Computed values

Task: estimate the DFT (r2SCAN) result for ScIr2Si2 (space group I4/mmm, no. 139).
Answer: formation energy -1.06 eV per atom

Q: What does DFT (r2SCAN) give for ZnHfTeO6 (space group P-31c, no. 163)?
A: The formation energy is -1.99 eV per atom.

Q: What does DFT (r2SCAN) give for NbCoPt2 (space group P4/mmm, no. 123)?
A: The formation energy is -0.47 eV per atom.

Task: estimate the r²SCAN+rVV10 result for Ba2IrGa (space group R3m, no. 160).
Answer: formation energy -0.43 eV per atom

Task: estimate the DFT (r2SCAN) result for Ti3Fe8Sn (space group R3m, no. 160).
Answer: formation energy -0.17 eV per atom

Q: What does DFT (r2SCAN) give for ScZr2NiIr2Al3 (space group Amm2, no. 38)?
A: The formation energy is -0.90 eV per atom.

Q: What does DFT (r2SCAN) give for Y3CuN (space group Cmcm)?
A: The formation energy is -0.82 eV per atom.

Task: estimate the r²SCAN+rVV10 result for DyPaPo4 (space group Imm2, no. 44).
Answer: formation energy -0.94 eV per atom

Q: What does DFT (r2SCAN) give for BaZnSn3 (space group I4mm, no. 107)?
A: The formation energy is -0.40 eV per atom.

Task: estimate the DFT (r2SCAN) result for Sr2AgSn (space group Fm-3m, no. 225).
Answer: formation energy -0.53 eV per atom

Q: What does DFT (r2SCAN) give for BaAu2SnSi (space group P4/nmm, no. 129)?
A: The formation energy is -0.56 eV per atom.

Q: What does DFT (r2SCAN) give for Ni5Cu3 (space group R-3m, no. 166)?
A: The formation energy is 0.05 eV per atom.

Q: What does DFT (r2SCAN) give for Pd6InBi (space group P4/mmm, no. 123)?
A: The formation energy is -0.39 eV per atom.

Q: What does r²SCAN+U give for quadruple perovskite strontium copper titanate?
A: The formation energy is -2.58 eV per atom.

Task: estimate the DFT (r2SCAN) result for Y6As5Se (space group C2/m, no. 12).
Answer: formation energy -1.90 eV per atom

Task: estimate the DFT (r2SCAN) result for YCuZnAl2 (space group I4mm, no. 107).
Answer: formation energy -0.48 eV per atom